[PET-OMat-S (machine-learned potential)] Ga2Al2BP5 (R3m): elastic stiffness coefficient c44 = 46.69 GPa, polycrystalline Poisson's ratio ν (Hill average) = 0.252, empirical Vickers hardness estimate = 7.814 GPa, longitudinal wave velocity of the polycrystalline aggregate = 7.054 km/s, speed of sound (shear waves, polycrystal) = 4.062 km/s, θ_D from the mean sound velocity = 503.2 K
[PET-OMAD-S (machine-learned potential)] Cu2ZnAsS4 (I-42m, tetragonal): elastic stiffness coefficient c44 = 18.95 GPa, polycrystalline Poisson's ratio ν (Hill average) = 0.392, longitudinal wave velocity of the polycrystalline aggregate = 4.832 km/s, speed of sound (shear waves, polycrystal) = 2.037 km/s, θ_D from the mean sound velocity = 257.9 K
[r2SCAN] La6TeS12 (R-3, rhombohedral): elastic stiffness coefficient c44 = 19.04 GPa, polycrystalline Poisson's ratio ν (Hill average) = 0.353, longitudinal wave velocity of the polycrystalline aggregate = 4.444 km/s, speed of sound (shear waves, polycrystal) = 2.119 km/s, θ_D from the mean sound velocity = 235.6 K
[PET-OMAD-S (machine-learned potential)] Mo2Ga2C (P63/mmc, hexagonal): elastic stiffness coefficient c44 = 23.66 GPa, polycrystalline Poisson's ratio ν (Hill average) = 0.364, longitudinal wave velocity of the polycrystalline aggregate = 4.854 km/s, speed of sound (shear waves, polycrystal) = 2.243 km/s, θ_D from the mean sound velocity = 310.9 K
[PET-MAD-S 1.6 (machine-learned potential)] NaCaLaBr6 (P3, trigonal): elastic stiffness coefficient c44 = 22.27 GPa, polycrystalline Poisson's ratio ν (Hill average) = 0.310, longitudinal wave velocity of the polycrystalline aggregate = 3.572 km/s, speed of sound (shear waves, polycrystal) = 1.872 km/s, θ_D from the mean sound velocity = 204.9 K
[Stillinger-Weber (force field)] Cd2HgZnS4 (R3m, rhombohedral): elastic stiffness coefficient c44 = 29.89 GPa, polycrystalline Poisson's ratio ν (Hill average) = 0.293, longitudinal wave velocity of the polycrystalline aggregate = 4.678 km/s, speed of sound (shear waves, polycrystal) = 2.530 km/s, θ_D from the mean sound velocity = 293.5 K
[PET-OMAD-S (machine-learned potential)] Cu3SnTe4 (I-42m, tetragonal): elastic stiffness coefficient c44 = 23.25 GPa, polycrystalline Poisson's ratio ν (Hill average) = 0.367, longitudinal wave velocity of the polycrystalline aggregate = 3.496 km/s, speed of sound (shear waves, polycrystal) = 1.602 km/s, θ_D from the mean sound velocity = 178.9 K
[optPBE-vdW] BaRhAsO6 (P312, trigonal): elastic stiffness coefficient c44 = 34.47 GPa, maximum local spin moment = 0.986 μ_B, polycrystalline Poisson's ratio ν (Hill average) = 0.321, longitudinal wave velocity of the polycrystalline aggregate = 5.394 km/s, speed of sound (shear waves, polycrystal) = 2.772 km/s, θ_D from the mean sound velocity = 377.0 K
[MACE-MPA-0 (machine-learned potential)] Li3InAl2Se6 (I-4): elastic stiffness coefficient c44 = 26.83 GPa, highest zone-center phonon frequency of the computed cell = 370.0 1/cm, polycrystalline Poisson's ratio ν (Hill average) = 0.275, longitudinal wave velocity of the polycrystalline aggregate = 3.895 km/s, speed of sound (shear waves, polycrystal) = 2.170 km/s, θ_D from the mean sound velocity = 246.6 K
[PBEsol] HgSnAs2 (I-42d, tetragonal): elastic stiffness coefficient c44 = 32.56 GPa, polycrystalline Poisson's ratio ν (Hill average) = 0.310, longitudinal wave velocity of the polycrystalline aggregate = 3.550 km/s, speed of sound (shear waves, polycrystal) = 1.862 km/s, θ_D from the mean sound velocity = 203.9 K
[PET-MAD-S 1.6 (machine-learned potential)] Ga3Al3B2P8 (R3m, rhombohedral): elastic stiffness coefficient c44 = 53.64 GPa, polycrystalline Poisson's ratio ν (Hill average) = 0.236, empirical Vickers hardness estimate = 9.039 GPa, longitudinal wave velocity of the polycrystalline aggregate = 7.358 km/s, speed of sound (shear waves, polycrystal) = 4.324 km/s, θ_D from the mean sound velocity = 543.1 K
[PET-OMat-S (machine-learned potential)] La2ScZn (P4mm, tetragonal): elastic stiffness coefficient c44 = 29.18 GPa, polycrystalline Poisson's ratio ν (Hill average) = 0.220, longitudinal wave velocity of the polycrystalline aggregate = 3.134 km/s, speed of sound (shear waves, polycrystal) = 1.878 km/s, θ_D from the mean sound velocity = 204.5 K
[PBEsol] Ge4SSe2Te (P4/mmm, tetragonal): elastic stiffness coefficient c44 = 13.04 GPa, polycrystalline Poisson's ratio ν (Hill average) = 0.272
[PBEsol] KAg3HfSe4 (P-43m): elastic stiffness coefficient c44 = 0.52 GPa, polycrystalline Poisson's ratio ν (Hill average) = 0.455
[MACE-MPA-0+D3(BJ) (machine-learned potential)] As2S2Se (R3m, rhombohedral): elastic stiffness coefficient c44 = 5.77 GPa, polycrystalline Poisson's ratio ν (Hill average) = 0.320
[SevenNet-0 (machine-learned potential)] TiMoRh3Co3 (P-4m2, tetragonal): elastic stiffness coefficient c44 = 73.15 GPa, polycrystalline Poisson's ratio ν (Hill average) = 0.399, longitudinal wave velocity of the polycrystalline aggregate = 5.195 km/s, speed of sound (shear waves, polycrystal) = 2.129 km/s, θ_D from the mean sound velocity = 303.6 K